formula, space group, case, method, result, experiment
ScMoO₄, P1̄, ISPIN = 1, DFT (r2SCAN), volumetric mass density 4.95 g/cm^3; energy of cohesion 6.31 eV atom⁻¹, -
Ta₃Au₄, I4/mmm, -, DFT (r2SCAN), volumetric mass density 18.11 g/cm^3; formation energy with respect to competing phases 65 meV/atom; energy of cohesion 5.43 eV atom⁻¹; total DOS at the Fermi energy 0.70 per eV per atom, -
Ba₄ZrAs₄, P4̄3n, -, r2SCAN+rVV10, volumetric mass density 4.93 g/cm^3; formation energy with respect to competing phases -16 meV/atom; energy of cohesion 4.39 eV atom⁻¹, -
MnRuAs₂, Pmn2₁, -, DFT (r2SCAN), volumetric mass density 8.08 g/cm^3; formation energy with respect to competing phases 55 meV/atom; energy of cohesion 4.18 eV atom⁻¹; total DOS at the Fermi energy 0.47 per eV per atom, -
ScZr₇, Immm, -, DFT (r2SCAN), volumetric mass density 6.04 g/cm^3; formation energy with respect to competing phases 25 meV/atom; energy of cohesion 5.48 eV atom⁻¹; total DOS at the Fermi energy 0.55 per eV per atom, -
KNaO, P4/nmm, -, DFT (r2SCAN), volumetric mass density 2.67 g/cm^3; formation energy with respect to competing phases 2 meV/atom; energy of cohesion 2.85 eV atom⁻¹, -
ScB₃O₆, C2, -, DFT (r2SCAN), volumetric mass density 2.51 g/cm^3; formation energy with respect to competing phases 42 meV/atom; energy of cohesion 6.84 eV atom⁻¹, -
MnZn₅, Cmmm, -, DFT (r2SCAN), volumetric mass density 7.57 g/cm^3; formation energy with respect to competing phases 8 meV/atom; energy of cohesion 1.82 eV atom⁻¹; total DOS at the Fermi energy 0.30 per eV per atom, -
Ba2MnSe3, Pnma, -, r2SCAN+rVV10, volumetric mass density 5.22 g/cm^3; formation energy with respect to competing phases -36 meV/atom; energy of cohesion 4.61 eV atom⁻¹, -
Mg₄HgSe₅, R3m, -, r2SCAN+rVV10, volumetric mass density 4.32 g/cm^3; formation energy with respect to competing phases 31 meV/atom; energy of cohesion 3.35 eV atom⁻¹, -
RbLiZn2O3, P42/mnm, -, r2SCAN+rVV10, volumetric mass density 5.03 g/cm^3; formation energy with respect to competing phases -15 meV/atom; energy of cohesion 3.78 eV atom⁻¹, -
Nb₄N₃, P3̄1m, -, DFT (r2SCAN), volumetric mass density 8.08 g/cm^3; formation energy with respect to competing phases 155 meV/atom; energy of cohesion 6.79 eV atom⁻¹; total DOS at the Fermi energy 0.49 per eV per atom, "NbN0.75 (alloy, tetragonal, I4/mmm): density 8.32 g/cm³ (300 K, 42.9 at.% N)"
ScNbO2, P21/m, -, DFT (r2SCAN), volumetric mass density 5.16 g/cm^3; formation energy with respect to competing phases 202 meV/atom; energy of cohesion 6.80 eV atom⁻¹; total DOS at the Fermi energy 0.14 per eV per atom, -
PdCrTe₄, P2/m, -, r2SCAN+rVV10, volumetric mass density 7.27 g/cm^3; formation energy with respect to competing phases 14 meV/atom; energy of cohesion 3.39 eV atom⁻¹; total DOS at the Fermi energy 0.33 per eV per atom, -
Sr₇PbAl₁₆Si₁₆O₆₄, P3̄, -, DFT (r2SCAN), volumetric mass density 3.18 g/cm^3; formation energy with respect to competing phases 7 meV/atom; energy of cohesion 6.38 eV atom⁻¹, -
Ruddlesden–Popper Ba₃Sn₂O₇, -, -, DFT (r2SCAN), volumetric mass density 6.81 g/cm^3; formation energy with respect to competing phases -1 meV/atom; energy of cohesion 5.26 eV atom⁻¹, -
Sr₆VO₈, Fm3̄m, -, DFT (r2SCAN), volumetric mass density 4.67 g/cm^3; formation energy with respect to competing phases 101 meV/atom; energy of cohesion 5.45 eV atom⁻¹, -
Sc₂SbTe, P6₃/mmc, -, DFT (r2SCAN), volumetric mass density 5.51 g/cm^3; formation energy with respect to competing phases -14 meV/atom; energy of cohesion 4.48 eV atom⁻¹; total DOS at the Fermi energy 0.63 per eV per atom, -
HfCuSi₂, P4/nmm, -, DFT (PBEsol), volumetric mass density 8.37 g/cm^3; formation energy with respect to competing phases 4 meV/atom; total DOS at the Fermi energy 0.38 per eV per atom, -
NaV₆Se₈, R3̄, -, r2SCAN+rVV10, volumetric mass density 5.20 g/cm^3; formation energy with respect to competing phases 132 meV/atom; energy of cohesion 4.44 eV atom⁻¹; total DOS at the Fermi energy 0.58 per eV per atom, -
SbTe, Fm3̄m, -, r2SCAN+rVV10, volumetric mass density 6.73 g/cm^3; formation energy with respect to competing phases 139 meV/atom; energy of cohesion 2.62 eV atom⁻¹; total DOS at the Fermi energy 0.59 per eV per atom, -
Ti₄Al₃, P6/mmm, -, DFT (r2SCAN), volumetric mass density 4.00 g/cm^3; formation energy with respect to competing phases 5 meV/atom; energy of cohesion 4.61 eV atom⁻¹; total DOS at the Fermi energy 0.51 per eV per atom, -
TiFeNi14, P4/mmm, -, DFT (r2SCAN), volumetric mass density 8.88 g/cm^3; formation energy with respect to competing phases 43 meV/atom; energy of cohesion 4.74 eV atom⁻¹; total DOS at the Fermi energy 1.12 per eV per atom, -
Gd₁₂BiNb₃O₂₈, C2/m, -, DFT (r2SCAN), volumetric mass density 7.71 g/cm^3; formation energy with respect to competing phases 5 meV/atom; energy of cohesion 6.78 eV atom⁻¹, -
MgHg₂CdTe₄, I4̄2m, -, r2SCAN+rVV10, volumetric mass density 6.34 g/cm^3; formation energy with respect to competing phases 11 meV/atom; energy of cohesion 2.29 eV atom⁻¹, -
Cu₄AuZn, P2₁/m, -, DFT (r2SCAN), volumetric mass density 11.17 g/cm^3; formation energy with respect to competing phases 8 meV/atom; energy of cohesion 3.48 eV atom⁻¹; total DOS at the Fermi energy 0.27 per eV per atom, -
Ti5Ge, Cmmm, -, DFT (r2SCAN), volumetric mass density 5.21 g/cm^3; formation energy with respect to competing phases 67 meV/atom; energy of cohesion 4.82 eV atom⁻¹; total DOS at the Fermi energy 0.77 per eV per atom, -
Ba16Co15CrO48, P-1, -, r2SCAN+U, volumetric mass density 6.06 g/cm^3; formation energy with respect to competing phases 13 meV/atom, -
BaNi₂F₆, P3̄1m, -, r2SCAN+U, volumetric mass density 4.48 g/cm^3; formation energy with respect to competing phases 28 meV/atom, -
Ag₂MgSiTe₄, I4̄2m, -, r2SCAN+rVV10, volumetric mass density 5.25 g/cm^3; formation energy with respect to competing phases 30 meV/atom; energy of cohesion 3.17 eV atom⁻¹, -
CuInSnS₄ thiospinel, Imma, -, DFT (r2SCAN), volumetric mass density 4.85 g/cm^3; formation energy with respect to competing phases -17 meV/atom; energy of cohesion 3.63 eV atom⁻¹, "CuInSnS4 (cubic, Fd-3m): density 4.906 g/cm³ (calculated from X-ray cell)"
ZrNi₂Si₃, I4/mmm, -, DFT (r2SCAN), volumetric mass density 5.81 g/cm^3; formation energy with respect to competing phases -11 meV/atom; energy of cohesion 5.55 eV atom⁻¹; total DOS at the Fermi energy 0.33 per eV per atom, -